Compound	Space group	Case	Method	Remark	Result
Fe$_{7}$Si(100) slab	I4/mmm	9.8 Å thick layer	DFT-HSE06	doubtful	WF 4.8 eV
Mg$_{2}$Cd$_{2}$S$_{3}$Te	R3m	-	DFT-PBEsol	-	elastic stiffness c13 35.49 GPa; elastic stiffness c33 85.05 GPa; elastic stiffness c44 12.01 GPa; Poisson's ratio from the Hill-averaged bulk and shear moduli 0.363; longitudinal sound velocity v$_{l}$ (polycrystalline) 4.282 km s⁻¹; speed of sound (shear waves, polycrystal) 1.985 km s⁻¹
wurtzite-derived Mg$_{2}$PN$_{3}$	-	$\mathrm{In_{Mg}}$ defect, 1 out of 16	DFT-r2SCAN	-	unit-cell edge length a 9.776 Å; b-axis length 5.675 Å; c 4.754 Å; average bond length at the dopant site (4 nearest neighbors) 2.321 Å; change in average atomic volume 1.937 %
TiMo$_{2}$Si$_{2}$C$_{5}$	P3m1	$\mathrm{V_{C}}^{0}$ defect (site 1 of 5), vs. pure elements, 40 atoms/cell	OFR2	doubtful: it includes the strain energy of another functional's geometry	formation energy E$_{f}$ 0.9 eV
CaTlTeI	-	$\mathrm{Br_{I}}$ defect in a sheet, 1 out of 9	HISS	doubtful	EA 3.5 eV
ordered CoGa$_{0.2}$Al$_{0.8}$(110) slab	P4/mmm	8.0 Å thick layer	DFT-PBEsol	-	surface energy γ 2.3 J/m2
In3AlAsSb3	P3m1	P substituting for As, 1 in 4	DFT-PBEsol	-	ΔE$_{sub}$ 0.1 eV
Eu$_{2}$H$_{3}$Br	P-3m1	-	DFT-HSE06	-	magnetic moment 2.3 μB/atom